Simulation summary

Compound	Symmetry	Method	Atomic volume [A^3/atom]
ordered Zn3Si0.5Ge0.5O	Imm2, orthorhombic	PBE	15.5
InBN2	P-4m2	PET-OMat-S+D3(BJ) (machine-learned potential)	10.0